Q: What does GLLB-SC give for Ga2Al3As5 in Imm2?
A: The theoretical band gap is 1.97 eV.

Q: What does DFT (PBE) give for the (101) Bi2 Fe2 Rb1 surface in No. 139 (10.5 Å thick)?
A: The theoretical band gap is 0.00 eV.

Q: What does DFT (PBEsol) give for As1 Lu2 O8 Ta1 in No. 8?
A: The theoretical band gap is 2.78 eV.

Q: What does DFT (PBEsol) give for Al1 P1 in No. 36?
A: The theoretical band gap is 1.81 eV.
As measured, Al1 P1 (phase not stated) has a band gap of 2.45 eV (approximate).

Task: estimate the HSE06@PBE result for the (010) surface of monoclinic HfO2 in P21/c (10.3 Å film).
Answer: theoretical band gap 3.30 eV
Measurements on bulk HfO2 (monoclinic, P21/c) find a band gap of 5.7 eV.

Q: What does hybrid DFT (HSE06) give for S2 Si1 in No. 205 (remark: doubtful: the cells may differ in a second way, such as a distortion that only some of them made, so their differences needn't come from the stated change)?
A: The theoretical band gap is 0.17 eV.

Task: estimate the DFT (PBEsol) result for Al1 Cu1 Ta2 in No. 47.
Answer: theoretical band gap 0.00 eV

Q: What does hybrid DFT (HSE06) give for InScAl2O6 in P21/c?
A: The theoretical band gap is 4.26 eV.

Q: What does HSE06@PBE give for Mo1 Te4 W1 in No. 51?
A: The theoretical band gap is 1.15 eV.

Q: What does HSE03 give for In1 N3 Sc1 Y1 in No. 44?
A: The theoretical band gap is 2.05 eV.

Task: estimate the DFT (PBEsol) result for the (110) surface of HfTiO4 in I41md (4.7 Å film).
Answer: theoretical band gap 3.83 eV
In experiments on HfTiO4 (orthorhombic, Pbcn), the optical gap is 3.42 eV (nanostructure, nanocrystalline sputtered film, allowed indirect transition, optical transmission).

Task: estimate the DFT (PBEsol) result for a sheet of Si3H (with F for the outermost H).
Answer: theoretical band gap 0.77 eV

Task: estimate the DFT (PBEsol) result for a (110)-oriented film of O2 Ti1 (thickness t ≈ 8 Å).
Answer: theoretical band gap 2.58 eV

Q: What does MS2 give for HfZr in P-6m2?
A: The theoretical band gap is 0.00 eV.

Q: What does PBE+D3(BJ) give for a 2D form of Hf3 Se5 Te1 in No. 8 (1L) (remark: doubtful: the gap is so narrow that the bands may be crossed or inverted)?
A: The theoretical band gap is 0.06 eV.

Task: estimate the r²SCAN+D3(BJ) result for the (100) Al3 As2 P1 surface in No. 119 (10.0 Å thick).
Answer: theoretical band gap 1.20 eV